First-principles data

DFT-HSE06 gives an indium vacancy in GaInO4Zn (P2/m) (Ga and Zn ordered in rows, charge -2, spin 1/2, on the In site with 6 O at a mean 2.19 Å, about Cs symmetry, nucleus: In with 6 O at 2.09 to 2.26 Å, 2.23 Å from the atom with the most spin, mean of 2 alike) (remark: the isotropic part lacks core polarization) a principal ¹¹⁵In hyperfine value (smallest in size) of -73.7 MHz, a principal ¹¹⁵In hyperfine value (middle in size) of -74.8 MHz and a principal ¹¹⁵In hyperfine value (largest in size) of -80.6 MHz. harmonic transition-state theory on optB88-vdW//rev-vdW-DF2 gives the elementary step P2* → 2 P* on RhAl(110) with mixed Al/Rh termination (remark: the same calculation in rev-vdW-DF2 missed its lab check on barriers; an adsorbate's atoms are at most weakly bonded to each other) a log10 of the forward rate constant in s⁻¹ (200 °C) of 4.8, a log10 of the forward rate constant in s⁻¹ (300 °C) of 6.1 and a log10 of the forward rate constant in s⁻¹ (400 °C) of 7.1.